DFT results

| formula | symmetry | case | theory | remark | In 3d binding energy shift relative to defect-free bulk in the initial-state approximation (single atom 2.0 Å from the defect centre) [eV] | In 3d binding energy shift relative to defect-free bulk in the initial-state approximation (single atom 2.4 Å from the defect centre) [eV] | In 3d binding energy shift relative to defect-free bulk in the initial-state approximation (single atom 3.4 Å from the defect centre) [eV] | In 3d binding energy shift relative to defect-free bulk in the initial-state approximation (single atom 4.3 Å from the defect centre) [eV] | In 3d binding energy shift relative to defect-free bulk in the initial-state approximation (single atom 5.6 Å from the defect centre) [eV] |
|---|---|---|---|---|---|---|---|---|---|
| bixbyite In2O3 | Ia-3 | Sn on In's site next to interstitial F, charge 0, on the In site with 6 O at 2.18 Å | DFT (r2SCAN) | such values missed their lab check, which had only other elements | 0.01 | -0.06 | 0.11 | -0.13 | -0.21 |